Calculated properties

crystal, symmetry, functional, remark, highest zone-center phonon [cm-1]
TaMoFe4, P-3m1, EAM (force field), without LO-TO splitting, 427